Calculated properties

We ran PBEsol on 4H-SiC (P6$_{3}$mc, no. 186) (under uniaxial strain of +1% in the [11-20] direction) and found that its energy relative to the unstrained cell is 1.295 meV/atom and its uniaxial stress, positive in tension is 4.532 GPa.
We ran PBEsol on FeLi$_{2}$O$_{3}$ (Cmc2$_{1}$, no. 36) ((100) in-plane biaxial strain of +1%) and found that its longest distance from Li to its first shell of neighbours is 2.029 Å and its strain normal to the (100) plane is -0.657 %.
When BaSrTi2O6 (Pm) (-1.2% biaxial strain in the (001) plane) is calculated with r2SCAN, the mean electron effective mass is 0.78 electron masses.
When Zn$_{3}$MgTe$_{4}$ (Amm2, no. 38) is calculated with PBEsol, the volume is 29.2 Å³ per atom.
We ran PBEsol on SnGeSi$_{2}$O$_{8}$ (C2, no. 5) ((001) in-plane biaxial strain of -3%) (remark: doubtful: it includes the strain energy of another functional's geometry) and found that its energy relative to the unstrained cell is -0.472 meV/atom.
When a 2D slab of H$_{2}$CdO$_{2}$ (in-plane strain: -2%, biaxial) is calculated with PBEsol, the ionization potential is 4.20 eV.
We ran PBE on Al$_{2}$PSb (R3m, no. 160) (under uniaxial strain of -2% in the [0001] direction) and found that its hole mass (harmonic mean over directions) is 0.226 m_e, its energy relative to the unstrained cell is 3.657 meV/atom and its uniaxial stress, positive in tension is -2.315 GPa.
We ran MACE-MPA-0 (machine-learned potential) on Pd$_{4}$GeTi (P-6m2, no. 187) (P = 9 GPa) and found that its volume is 14.6 Å³ per atom.